Calculated properties

BaSn3Sb4 (Pm-3m)
functional: GGA-PBEsol
net spin moment: 0.0 Bohr magnetons per atom

PbMo2O6 (Fm-3m)
functional: GGA-PBEsol
net spin moment: 0.0 Bohr magnetons per atom